r²SCAN with HSE06 band edges predicts that a missing Li atom in hexagonal Li2O2 (P63/mmc, #194) (2c site at (1/3, 2/3, 0.25), chemical potentials set by the host's decomposition phases) (remark: further charges may be stable) has a formation energy with Fermi level in mid gap of 0.01 eV.
r²SCAN with HSE06 band edges gives O vacancy in SrGaO(BO3) (Pbam) (site 8i at 0.01 0.23 0.3, in the growth that favours it most) (remark: further charges may be stable; By its imaginary polar vibration the perfect crystal would distort at 0 K, and these numbers are for the undistorted form) a formation energy with Fermi level in mid gap of 0.80 eV.
r²SCAN+rVV10 with HSE06 band edges predicts that a missing As atom in In3AsP2 (Cc, #9) (in the growth limit that most favours this defect) (remark: further charges may be stable) has a formation energy with Fermi level in mid gap of 2.08 eV.
r²SCAN+rVV10 with HSE06 band edges gives a missing S atom in In2Se2S (C2/m, #12) (in the growth limit that most favours this defect) (remark: further charges may be stable; The perfect crystal gains by a distortion that a defect or a carrier set off in another calculation, so it is probably unstable at 0 K, and these numbers are for the undistorted form) a formation energy with Fermi level in mid gap of 1.03 eV.